When the vacancy left by removing a top Ni atom (originally bonded to 5 F) and 2 F on NiF2(110) facet (1.20 nm² slab cell) is calculated with rev-vdW-DF2//r2SCAN+rVV10 (remark: not checked against measurements; its electronic state is in doubt), the change in energy once the other metal atoms can change sites is -0.77 eV. When the vacancy left by removing a top Ga atom (originally bonded to 5 F) and 3 F on amorphous GaF3 model (1.39 nm² slab cell) is calculated with HSE06-D3(BJ)//r2SCAN+rVV10 (remark: not checked against measurements; one site of one small amorphous model), the change in energy once the other metal atoms can change sites is 0.04 eV.